Simulation summary

According to DFT-r2SCAN, monoclinic Sc4PAsBi2 (space group P2/m) ((010)-plane biaxial strain: -3%) has a volume of 22.3 Å³ per atom.
At the TASK level, tetragonal Bi2VAsO8 (space group I-4) shows a hole mass (harmonic mean over directions) of 1.195 m_e and a median energy of the optical transitions of 7.332 eV.
According to DFT-r2SCAN, Cd2ZnSe2Te (space group I-4m2) has a volume of 28.4 Å³ per atom.
According to DFT-HSE06, monoclinic CoNi2Rh3Al6 (space group Pm) has a volume of 12.6 Å³ per atom.
At the SevenNet-0 (machine-learned potential) level, Hf4NiSb (space group P4/mcc) shows a shear modulus (Hill average) of 23.82 GPa, a Young's modulus (Hill average) of 67.34 GPa, an elastic constant C11 of 165.0 GPa, an elastic constant C12 of 126.4 GPa, an elastic constant C13 of 108.0 GPa and an elastic constant C33 of 154.6 GPa.
At the SevenNet-l3i5 (machine-learned potential) level, orthorhombic Pt2GeSi (space group Pmma) shows a volume of 15.5 Å³ per atom.
According to DFT-r2SCAN, MgSn3N4 (space group Pm-3m) has a formation energy of 0.15 eV per atom.
At the DFT-HSE06 level, monoclinic Pb2CdSn3S6 (space group C2/m) shows a theoretical band gap of 0.72 eV.
According to DFT-PBEsol, tetragonal CaCrCoC2 (space group I-4m2) (120° spiral magnetic order) (remark: doubtful) has a largest spin moment on one atom of 0.000 μB.
At the DFT-r2SCAN level, orthorhombic CoNiFeCu (space group Pmm2) ((001)-plane biaxial strain: +3%) shows a density of states within about 0.2 eV of the Fermi level of 0.736 states/eV per atom, a spin polarisation near the Fermi level of -61.07 % and a largest spin moment on one atom of 2.952 μB.
According to PET-OMat-S (machine-learned potential), tetragonal TaPt7 (space group I4/mmm) has an elastic constant C44 of 93.89 GPa, a Poisson's ratio (Hill average) of 0.361, a longitudinal speed of sound in a polycrystal of 4.099 km/s, a transverse speed of sound in a polycrystal of 1.909 km/s and an elastic Debye temperature of 255.1 K.
At the DFT-r2SCAN level, trigonal HgZn3S4 (space group P3m1) ((0001)-plane biaxial strain: -1%) shows a strain normal to the (0001) plane of 0.673 %.